dissociative ionization of gas-phase TiCl₃Br by electron impact to give TiCl₃⁺ + Br + 2e⁻ by ωB97M-V//ωB97X-D3(BJ) (remark: not checked against measurements) -> 0 K thermochemical limit for the reaction 12.02 eV
a-InGaZnO₄ obtained at a quenching rate of 3 K ps⁻¹, O atom (bonded to 2 In, 1 Ga and 1 Zn; 3.87 Å from the defect) at interstitial H (charge -1; as a hydroxyl; nearest metals Zn at 2.3 Å, Ga at 2.3 Å, In at 2.5 Å, Ga at 2.8 Å and In at 2.8 Å) by LAK on r²SCAN geometries (remark: such values missed their lab check; a learned potential made the glass; it may ionize in a larger cell; metals trap two of the electrons, and in HSE06 such forms are almost never as stable as charge +1) -> C_Q (e²qQ/h) of ¹⁷O -2.31 MHz
hydrogen at the coincidence-lattice interface between Mo(110) and the N-terminated (000-1) face of wurtzite-structure AlN, interfacial solute density of one atom per 0.84 nm², 6:5 surface cells in coincidence at 19.5°, AlN side strained by 1.4% and -0.6% by RPBE (remark: the same calculation in r2SCAN missed its lab check; an idealized interface, with no sites tried inside the AlN) -> Rice-Wang change in cleavage work per impurity atom (negative when embrittling), impurity left on the Mo side of the cleaved interface -0.80 eV
the gas-phase reaction Ir(MeCp)(chd) + H2 → IrH(chd) + MeCpH, chd: 1,3-cyclohexadiene by ωB97M-V//PBE0-D3(BJ) (remark: not checked against measurements) -> ΔH_298K for the reaction 252.6 kJ mol⁻¹, Gibbs free energy change of the reaction at 298 K and 1 bar 229 kJ mol⁻¹, Gibbs free energy change of the reaction at 500 K and 1 bar 212 kJ mol⁻¹, Gibbs free energy change of the reaction at 700 K and 1 bar 197 kJ mol⁻¹
O₂* → 2 O* on Al/Sc-terminated Al₃Sc(111) by rev-vdW-DF2 (remark: this method missed its lab check; it probably has a faster way to split) -> reaction barrier measured from the adsorbed reactant 0.00 eV, apparent activation barrier, referenced to the gas-phase reactant -3.69 eV
in-layer W interstitial defect in free-standing ML 2H-WS₂ by rev-vdW-DF2 (remark: the same atoms are lower as another defect; not checked against measurements) -> zero-charge defect formation energy, bcc tungsten metal reservoir 5.53 eV, formation energy of the neutral defect under W-rich conditions 5.53 eV, formation energy of the neutral defect under S-rich conditions 8.02 eV
HfO₂ (Pbcn, SG 60) with gadolinium at 6.25% of cation sites, charge neutrality being kept by oxygen vacancies at 1.56% of oxygen sites, fully relaxed, single Hf₃₀Gd₂O₆₃ SQS by DFT (PBEsol) (remark: not checked against measurements; 4f levels left out) -> calculated band-gap energy (counting any defect levels) 3.51 eV
m-HfO₂ (001) slab in vacuum (P21/c, 6 cation layers), with 2 adsorbed HF per face in a 26 Å² surface unit cell by PBEsol on r²SCAN+rVV10 geometries (remark: not checked against measurements; sensitive to the arrangement of H) -> absolute vacuum-level difference between the two surfaces 0.55 eV
gas-phase dissociation Si2H5(NiPr2) → SiH3SiHN(CH(CH3)2)2 + H, parent molecule: (diisopropylamino)disilane by ωB97M-V//ωB97X-D3(BJ) (remark: not checked against measurements) -> bond dissociation energy D_0 3.64 eV
gaseous CF2I2, name: difluorodiiodomethane by PBE0-D3(BJ)//ωB97X-D3(BJ) -> vertical ionization energy 9.44 eV
gaseous Ca(allyl)⁻, singlet, anion of: (allyl)calcium by ωB97X-D3(BJ) -> ZPE correction 1.844 eV
pre-reaction complex of the gas-phase ligand exchange WCl₅ + Zn(C₂H₅)₂ → W(C₂H₅)Cl₄ + Zn(C₂H₅)Cl, S = 1/2 by PW6B95-D3(BJ)//ωB97X-D3(BJ) (remark: not checked against measurements; strong spin-orbit coupling is left out) -> enthalpy relative to the separated reactants at 298 K -27.4 kJ mol⁻¹
polar Pca2₁ HfO₂ with cation-site Gd and anion-site F fractions of 6.25% and 3.12% respectively, stress-free, one Hf₃₀Gd₂O₆₂F₂ SQS, monodomain, 1 = long axis, 3 = polarization direction with fluorite as the nonpolar reference by r²SCAN+rVV10 -> frozen-ion piezoelectric constant e33 0.59 C/m2, internal-strain contribution to the piezoelectric constant e33 -1.95 C/m2, clamped-ion C33 445 GPa
Mg occupying a single Si vacancy 0.6 Å below the δ-Ni₂Si(100) surface with Ni termination, c > a > b cell setting by rev-vdW-DF2 (remark: this method missed its lab check on pure metals) -> segregation energy E_seg with respect to the same type of site at a depth of 3.5 Å (negative if this site is favoured) -0.08 eV
gallium(III) arsenide, missing gallium atom (v_Ga), charge -1, spin 1, about C3v symmetry, nucleus: As with 3 Ga at 2.44 to 2.46 Å, with the most spin, mean of 3 alike by HSE06 hybrid DFT (remark: probably depends on the cell's size) -> atomic spin population (Voronoi partitioning) 0.372 electrons, s contribution to the site's PAW-sphere spin magnetisation 0.021 electrons, spin-up minus spin-down p occupation in the atom's PAW sphere 0.188 electrons
Pca2₁ ZrO₂ with Gd on 12.5% and Nb on 12.5% of the cation sites, stress-free, one Zr₂₄Gd₄Nb₄O₆₄ SQS, monodomain, 1 = long axis, 3 = polarization direction with fluorite as the nonpolar reference by r²SCAN+rVV10 (remark: not checked against measurements) -> elastic stiffness coefficient c11 (Voigt notation) 304 GPa, elastic stiffness coefficient c22 (Voigt notation) 354 GPa, elastic stiffness coefficient c33 (Voigt notation) 332 GPa, elastic stiffness coefficient c23 (Voigt notation) 111 GPa, elastic stiffness coefficient c13 (Voigt notation) 84 GPa, elastic stiffness coefficient c12 (Voigt notation) 116 GPa
non-crystalline Si₃N₄ functionalized with NH₂ at 4.3 groups/nm² and NH at 4.3 groups/nm², Cl atom (bonded to Al; accepting 2 H bonds from N) of intact adsorbed AlMe2Cl, coverage 0.86 × 10¹⁴ cm⁻² by HSE06 ΔSCF on r²SCAN+rVV10 geometries (remark: not checked against measurements; one small patch, and a learned potential made the glass; the surface is metastable, as it has a lower form) -> core-level Cl 2p3/2 binding-energy shift (relative to Cl bonded to Al in gaseous AlMe2Cl) -2.63 eV
α-quartz silicon dioxide (#154), iridium atom occupying a silicon lattice site (Ir_Si), charge +2, spin 1/2, about C2 symmetry, nucleus: O with 1 Si at 1.74 Å and 1 Ir at 1.80 Å, 1.8 Å from the atom with the most spin, mean of 2 alike by DD-PBE0 on HSE06 geometries -> ¹⁷O isotropic hyperfine coupling constant -15.5 MHz, anisotropic ¹⁷O hyperfine coupling constant b (A∥ = a + 2b) -28.0 MHz, ¹⁷O quadrupolar coupling constant CQ -9.61 MHz, atomic spin population (Voronoi partitioning) 0.115 electrons
aqueous equilibrium [TiO2Cl(OH)]²⁻ + Cl⁻ + H⁺ ⇌ [TiOCl2(OH)2]²⁻ by LC-ωPBE-D3(BJ)/SMD//B3LYP-D4 with no outer waters and a literature proton hydration energy (remark: not checked against measurements, and ωB97M-V/SMD's mean absolute error on binding constants is 8.1 log units) -> base-10 logarithm of the equilibrium constant at 25 °C 18.6
decomposition of surface-bound CF₂O to surface-bound CFO and fluorine adatom on Ru(0001) by harmonic transition-state theory on optB88-vdW//rev-vdW-DF2 (remark: the same calculation in rev-vdW-DF2 missed its lab check on barriers) -> base-10 logarithm of the forward reaction rate constant in s⁻¹ at 200 °C 11.9, base-10 logarithm of the forward reaction rate constant in s⁻¹ at 300 °C 12.0, base-10 logarithm of the forward reaction rate constant in s⁻¹ at 400 °C 12.0, log10 of the backward rate constant in site⁻¹ s⁻¹ at 300 °C and unit coverages 2.7, log10 of the fraction of gas-phase collisions with the surface that lead to reaction at 300 °C 0.0
wurtzite AlN with 4.17% B on the cation sublattice, (0001) thin film under -1% biaxial strain, one quasirandom Al₄₆B₂N₄₈ supercell by HSE06 on r²SCAN+rVV10 geometries (remark: this method missed its lab check) -> calculated band-gap energy (counting any defect levels) 5.87 eV
the reaction CCHCHC* → CCHCC* + H* on W(110) by harmonic transition-state theory on rev-vdW-DF2 (remark: this method missed its lab check on barriers) -> base-10 logarithm of the forward reaction rate constant in s⁻¹ at 200 °C 3.6, base-10 logarithm of the forward reaction rate constant in s⁻¹ at 300 °C 5.2, base-10 logarithm of the forward reaction rate constant in s⁻¹ at 400 °C 6.4, log10 of the backward rate constant in site⁻¹ s⁻¹ at 300 °C and unit coverages 3.9
gas-phase fragmentation of precursor ion SiH(SH)⁺ to product ion SiH⁺ and neutral SH by ωB97M-V//ωB97X-D3(BJ) (remark: not checked against measurements) -> energy of dissociation at 0 K 2.77 eV
Si₀.₇₅Ge₀.₂₅(001) 2×1, Cl-covered, strained to Si, −1.0%, reaction SiCl2(g) + Cl* → SiCl3* (insertion in a surface bond) at a surface Si atom, 2.36 nm² surface cell by rev-vdW-DF2//r²SCAN+rVV10 (remark: not checked against measurements; one random arrangement of the alloy) -> activation barrier relative to the adsorbed state 0.33 eV, apparent activation energy (TS relative to the separated reactants) 0.09 eV, reverse reaction barrier 1.44 eV, overall activation energy, largest rise from any state to a later one 0.33 eV